DFT results

## cubic yttrium(III) oxide, V_O–V_O pair, charge +1, spin 1/2, about C2 symmetry, nucleus: Y with 5 O at 2.21 to 2.29 Å, 4.15 Å from the atom with the most spin, mean of 2 alike
r2SCAN on HSE06 geometries results
remark: hardly checked against measurements for such a metal; the orbital term is left out, and may be large; the isotropic part lacks core polarization
isotropic ⁸⁹Y hyperfine coupling a: -18.6 MHz
axial ⁸⁹Y hyperfine coupling b (A∥ = a + 2b): -3.35 MHz